Simulation summary

According to r²SCAN+rVV10, a self-trapped electron polaron in potassium sodium tin phosphide K3Na2SnP3 [Cmce, No. 64] (remark: no self-trapped carrier was found) has a trapping energy of 0.00 eV. According to r²SCAN+rVV10, a small hole polaron in stibnite Sb2S3 (remark: no self-trapped carrier was found) has a trapping energy of 0.00 eV. According to r²SCAN+rVV10, a small hole polaron in C11H13ClN2O2 [P2_1, No. 4] has a trapping energy of 0.27 eV, a level above valence band of 0.59 eV and a distortion energy of 0.32 eV. At the r²SCAN+rVV10 level, a small hole polaron in Ag2 Al2 Se3 Te1 [C2, No. 5] (remark: no self-trapped carrier was found) shows a trapping energy of 0.00 eV. At the r²SCAN+rVV10 level, a self-trapped electron polaron in As3 In4 P1 [P-43m, No. 215] (remark: no self-trapped carrier was found) shows a trapping energy of 0.00 eV. According to r²SCAN, a small hole polaron in alpha-ZnP2 (remark: no self-trapped carrier was found) has a trapping energy of 0.00 eV. At the r²SCAN level, a small hole polaron in terbium copper tin sulfide Tb3CuSnS7 [P6_3, No. 173] shows a trapping energy of 0.15 eV, a level above valence band of 0.52 eV, a distortion energy of 0.37 eV and a hopping barrier of 0.08 eV. At the r²SCAN level, a small hole polaron in cubic ZnSe (remark: no self-trapped carrier was found) shows a trapping energy of 0.00 eV. According to r²SCAN, a small hole polaron in Al2 C1 S1 [P-4m2, No. 115] (remark: no self-trapped carrier was found) has a trapping energy of 0.00 eV. At the r²SCAN+rVV10 level, a self-trapped electron in K8At5Br3 [R-3m] (remark: no self-trapped carrier was found) shows a trapping energy of 0.00 eV. At the r²SCAN+rVV10 level, a small hole polaron in Ag1 As3 Rb2 Se6 [P2_1/c, No. 14] shows a trapping energy of 0.11 eV, a level above valence band of 0.27 eV and a distortion energy of 0.16 eV. At the r²SCAN+rVV10 level, a self-trapped electron polaron in cadmium zinc selenide CdZnSe2 [Pmn2_1, No. 31] (remark: no self-trapped carrier was found) shows a trapping energy of 0.00 eV. At the r²SCAN+rVV10 level, a self-trapped electron polaron in Ge1 Rb2 S3 [C2/m, No. 12] shows a trapping energy of 0.36 eV, a level below conduction band of 1.36 eV, a distortion energy of 1.00 eV and a hopping barrier of 0.30 eV. According to r²SCAN, a self-trapped electron polaron in Ge1 O6 Se2 [Pa-3, No. 205] has a trapping energy of 0.10 eV, a level below conduction band of 2.32 eV and a distortion energy of 2.22 eV. According to r²SCAN+rVV10, a small hole polaron in mercury cadmium selenide HgCd3Se4 [Pmn2_1, No. 31] (remark: no self-trapped carrier was found) has a trapping energy of 0.00 eV. At the r²SCAN+rVV10 level, a small hole polaron in barium gallium arsenide BaGa2As2 [P2_1/c, No. 14] (remark: no self-trapped carrier was found) shows a trapping energy of 0.00 eV.